DFT results

When the reaction BHBr2* → BHBr* + Br* on Mo(321) is calculated with harmonic transition-state theory on RPBE//rev-vdW-DF2, the 200 °C forward rate constant, log10(k/s⁻¹) is 12.3, the 300 °C forward rate constant, log10(k/s⁻¹) is 12.4, the 400 °C forward rate constant, log10(k/s⁻¹) is 12.4, the common logarithm of the rate constant of the back reaction in s⁻¹ per site, at 300 °C and unit coverages is 2.6 and the log10 of the fraction of gas-phase collisions with the surface that lead to reaction at 300 °C is 0.0. When the reaction CCHCHCHCCHC* → CCHCHCHC* + CHC* on Ni(111) is calculated with harmonic transition-state theory on RPBE//rev-vdW-DF2, the 200 °C forward rate constant, log10(k/s⁻¹) is 7.4, the 300 °C forward rate constant, log10(k/s⁻¹) is 8.5, the 400 °C forward rate constant, log10(k/s⁻¹) is 9.3 and the common logarithm of the rate constant of the back reaction in s⁻¹ per site, at 300 °C and unit coverages is 2.5. When the reaction RuO(PhEt)* → Ru(PhEt)* + O* on Ru(0001) (PhEt: ethylbenzene) is calculated with harmonic transition-state theory on optB88-vdW//rev-vdW-DF2 (remark: the same calculation in rev-vdW-DF2 missed its lab check on barriers), the 200 °C forward rate constant, log10(k/s⁻¹) is 11.6, the 300 °C forward rate constant, log10(k/s⁻¹) is 11.9, the 400 °C forward rate constant, log10(k/s⁻¹) is 12.0 and the common logarithm of the rate constant of the back reaction in s⁻¹ per site, at 300 °C and unit coverages is 6.2. We ran harmonic transition-state theory on optB88-vdW//rev-vdW-DF2 on the reaction SiH4* → SiH3* + H* on Ni/Si-terminated NiSi(111) precovered with 1.9 acac per nm² (1.54 nm² cell, acac: acetylacetonate) (remark: the same calculation in rev-vdW-DF2 missed its lab check on clean surfaces' barriers) and found that its 200 °C forward rate constant, log10(k/s⁻¹) is 8.7, its 300 °C forward rate constant, log10(k/s⁻¹) is 9.2, its 400 °C forward rate constant, log10(k/s⁻¹) is 9.5, its common logarithm of the rate constant of the back reaction in s⁻¹ per site, at 300 °C and unit coverages is 1.9 and its decadic logarithm of the reactive sticking coefficient at 300 °C in the absence of blocking by the layer is -1.8.